First-principles data

| Formula | Space group | Case | Theory | Remark | Result |
|---|---|---|---|---|---|
| Co2 Ni3 Ru2 | Cmmm | - | HSE06 | doubtful: it includes the strain energy of another functional's geometry | formation energy per atom 0.06 eV per atom |
| Ba1 O6 Ru1 Ti1 | P-31c | - | SevenNet-0 (machine-learned potential) | - | mean atomic volume 15.2 Å^3/atom |
| C2 Ge1 Sn1 Ta2 | I-4m2 | - | vdW-DF-cx | doubtful: it includes the strain energy of another functional's geometry | formation energy per atom 0.73 eV per atom |
| Ag2 Fe6 Pd1 Pt1 | P4mm | on the lattice of Fe6PtPdNi2 | PBEsol | - | magnetization M 1.56 μB per atom |